At the r²SCAN+rVV10 with HSE06 band edges level, Pm-3m NbIr3(110) on Cc Cu2GeSe3(010) (remark: this method failed a lab check: a barrier's change between two metals on one substrate) shows an n-type Schottky barrier of -0.0225 eV and a p-type Schottky barrier of 0.506 eV.
According to r²SCAN+rVV10, a trigonal HfSe₂(0001)/rhombohedral Al₂O₃(0001) junction has a W_sep of 0.437 J/m², a shortest interatomic distance across the interface of 2.83 Å and a dipole-induced potential shift at the interface of -0.513 eV.
At the HSE06 with spin–orbit coupling level, In0.0625Ga0.9375As/Al0.4375Ga0.5625As0.75Sb0.25 on GaAs(001) shows a band offset CBM(Al₀.₄₃₇₅Ga₀.₅₆₂₅As₀.₇₅Sb₀.₂₅) − CBM(In₀.₀₆₂₅Ga₀.₉₃₇₅As) of 0.408 eV, a band offset VBM(In₀.₀₆₂₅Ga₀.₉₃₇₅As) − VBM(Al₀.₄₃₇₅Ga₀.₅₆₂₅As₀.₇₅Sb₀.₂₅) of -0.146 eV, a calculated band gap Eg of In₀.₀₆₂₅Ga₀.₉₃₇₅As of 1.19 eV and a calculated band gap Eg of Al₀.₄₃₇₅Ga₀.₅₆₂₅As₀.₇₅Sb₀.₂₅ of 1.45 eV.
At the r²SCAN+rVV10 with HSE06 band edges level, β-Mo₂N(100) on rhombohedral MgTiO₃(0001) (remark: this method failed a lab check: a barrier's change between two metals on one substrate) shows an n-type Schottky barrier of 0.598 eV and a p-type Schottky barrier of 4.67 eV.
According to r²SCAN+rVV10, Pnma Ca2SiO4(010) on C2/c Nb2O5(100) has a W_sep of 1.54 J/m², a shortest interatomic distance across the interface of 2.02 Å and a dipole-induced potential shift at the interface of -1.80 eV.
According to r²SCAN+rVV10, C2/m NbAs2(001) on I41/amd Mo2N(101) has a shortest interatomic distance across the interface of 2.45 Å and a work function of NbAs₂ minus that of Mo₂N of 0.377 eV.
At the r²SCAN+rVV10 with HSE06 band edges level, monolayer PtTe2 on RuAl(110) (remark: this method failed a lab check: a barrier's change between two contacts, against spectra) shows an n-type Schottky barrier of 0.985 eV and a p-type Schottky barrier of -0.334 eV.
At the r²SCAN+rVV10 level, a cubic TlBr(110)/cubic Ge(110) junction shows a W_sep of 0.585 J/m², a shortest interatomic distance across the interface of 2.58 Å and a dipole-induced potential shift at the interface of -1.05 eV.